Computed values

crystal & space group & method & static refractive index n(0) & ε$_{∞}$ & refractive index at a wavelength of 589 nm & long-wavelength birefringence & Δn(589 nm) & direct-transition absorption onset at α = 1 × 10⁴ cm⁻¹ [eV] \\
\hline
VZrSr$_{2}$O$_{6}$ & P$\bar{1}$ & r²SCAN+U shifted to the HSE06 gap & 2.12 & 4.51 & 2.20 & 0.077 & 0.103 & 2.49 \\
Ga$_{2}$Ca$_{2}$Se$_{2}$S$_{3}$ & P$\bar{3}$m1 & r²SCAN+rVV10 shifted to the HSE06 gap & 2.34 & 5.49 & 2.48 & 0.025 & 0.032 & 2.47 \\